HSE06, on the structure from r²SCAN+rVV10, of the electrons alone, at long wavelengths gives NaAlS<sub>2</sub> in R-3m a n (HSE06) of 2.184 and a birefringence at the HSE06 level of 0.222.
HSE06, on the structure from r²SCAN+rVV10, of the electrons alone, at long wavelengths gives CsCuS in Cmcm a n (HSE06) of 1.904 and a birefringence at the HSE06 level of 0.375.
HSE06, on the structure from r²SCAN, of the electrons alone, at long wavelengths gives zinc-blende gallium monophosphide a n (HSE06) of 2.980 and a birefringence at the HSE06 level of 0.000. In the lab, it shows a refractive index of 3.3 (at 650 nm).
HSE06, on the structure from HSEsol, of the electrons alone, at long wavelengths predicts that cubic antiperovskite Mg<sub>3</sub>AsN has a n (HSE06) of 2.918 and a birefringence at the HSE06 level of 0.000.
HSE06, on the structure from HSEsol, of the electrons alone, at long wavelengths predicts that AgCuSc<sub>2</sub>S<sub>4</sub> in P3m1 has a n (HSE06) of 2.662 and a birefringence at the HSE06 level of 0.001.